With ωB97M-V/SMD//B3LYP-D4, we obtain for Si–Cl bond cleavage by HF2⁻ in aqueous solution in the Si(OSiH3)(OH)2-Cl cluster model of SiO2 with residual Cl (extra explicit waters: 3, etchant: 1 M, mechanism: associative) (remark: this method missed its lab check) a gas-phase electronic energy component of the Gibbs free energy of activation at 25 °C of -108.3 kJ/mol, an implicit solvation contribution to the free energy barrier at 25 °C of 67.8 kJ/mol, a ΔZPE term of the free-energy barrier ΔG‡ at 25 °C of 10.9 kJ/mol, a thermal enthalpy component of the free energy barrier at 25 °C of -0.5 kJ/mol and an entropy term (-TΔS) of the free energy barrier at 25 °C of 55.6 kJ/mol.
Calculations on the aqueous cleavage of the Ge-O bond of Ge(OH)3-OGeH3 (a cluster model of GeO2) by H3PO4 (3 further explicit waters, etchant at 1 mol/L, associative path) with ωB97M-V/SMD//B3LYP-D4 (remark: this method missed its lab check) yield a gas-phase electronic energy component of the Gibbs free energy of activation at 25 °C of -151.7 kJ/mol, an implicit solvation contribution to the free energy barrier at 25 °C of 104.3 kJ/mol, a ΔZPE term of the free-energy barrier ΔG‡ at 25 °C of 15.2 kJ/mol, a thermal enthalpy component of the free energy barrier at 25 °C of -6.5 kJ/mol and an entropy term (-TΔS) of the free energy barrier at 25 °C of 73.0 kJ/mol.